Simulation summary

| crystal | symmetry | system | functional | result | measured |
|---|---|---|---|---|---|
| IGZO | R3m | -1.5% isotropic strain within the (0001) plane | r²SCAN | me* 0.21 mₑ | unstrained InGaZnO4 (amorphous): electron mass = 0.34 m_e |
| GaBN2 | P-6m2 | - | LDA | elastic stiffness coefficient c13 14.12 GPa; elastic stiffness coefficient c33 30.55 GPa; elastic stiffness coefficient c44 14.61 GPa; ν (Hill average) 0.356 | - |
| Ga2AlNSb2 | I-4m2 | +2% biaxial strain in the (110) plane | PBE | density of states within about 0.2 eV of the Fermi energy 0.353 states/eV per atom; energy difference ΔE with respect to the unstrained lattice 3.893 meV per atom; ⟨σ∥⟩ (tension positive) 1.348 GPa | - |
| Ga2LuAlO6 | R3 | - | PBEsol | formation energy -2.67 eV/atom | - |